Calculated properties

## SrIr2B2 (space group Fddd)
DFT-HSE06 results
density of states within about 0.4 eV of the Fermi energy: 0.124 states/eV per atom

## ZrTaSeTe₃ (space group P3m1), neutral Te_Se, 24-atom simulation cell
rVV10 results
density of states within about 0.4 eV of the Fermi energy: 0.473 states/eV per atom

## ScPt₆Al (space group P4/mmm)
optB88-vdW results
density of states within about 0.4 eV of the Fermi energy: 0.567 states/eV per atom

## PaP₂ (space group P4/nmm), W_Pa, 1/8 substitution
DFT-PBEsol results
density of states within about 0.4 eV of the Fermi energy: 0.816 states/eV per atom

## YHfPt₆ (space group P4/mmm), neutral Vac_Pt (next to 8 Pt and 4 Y), 32-atom simulation cell
r²SCAN+SOC results
density of states within about 0.4 eV of the Fermi energy: 0.481 states/eV per atom

## C11b Ti₂Pd, Pt_Pd, doped with 20% platinum
DFT-HSE06 results
density of states within about 0.4 eV of the Fermi energy: 0.489 states/eV per atom

## TiSb (space group P2₁3)
DFT-PBEsol results
density of states within about 0.4 eV of the Fermi energy: 0.598 states/eV per atom

## Fe₂Pd₆Au (space group Fmmm), neutral Hᵢ, 27-atom simulation cell
BLYP results
density of states within about 0.4 eV of the Fermi energy: 0.769 states/eV per atom
spin polarization near EF: -52.32 %
total spin magnetic moment of the cell: 24.34 μ_B
largest atomic spin magnetic moment: 3.236 μ_B